Sr₅Nb₄O₁₅ (space group No. 164) by r2SCAN => in-plane (ab) electron effective mass 0.96 m_0, electron effective mass along c 7.1 m_0
K2NaUCl6 (space group P21/c) by r2SCAN+U => electron mass 11° off the ab-plane normal 37 m_0, electron effective mass m_e* along the b direction 46 m_0
RbLiPa₂S₅ (space group No. 140) by r2SCAN => in-plane (ab) electron effective mass 7.7 m_0, electron effective mass along c 8.7 m_0
Pr₂Pd₂O₅ (space group No. 84) by r2SCAN => in-plane (ab) electron effective mass 1.7 m_0, electron effective mass along c 1.2 m_0
Al2(HPO3)3·4H2O (space group P21) by r2SCAN => electron effective mass m_e* along the b direction 0.96 m_0, electron effective mass at 8° from the a axis 1.2 m_0, electron mass 8° off the ab-plane normal 8.2 m_0
RbCu2I3 (space group Cmcm) by r2SCAN+rVV10 => electron effective mass along a 0.26 m_0, electron effective mass m_e* along the b direction 0.26 m_0, electron effective mass along c 0.33 m_0
Fr₂AmO₃ (space group No. 36) by r2SCAN => electron effective mass along c 3.1 m_0
BaMnSnF₆ (space group No. 143) by r2SCAN+U => in-plane (ab) electron effective mass 0.81 m_0, electron effective mass along c 1.1 m_0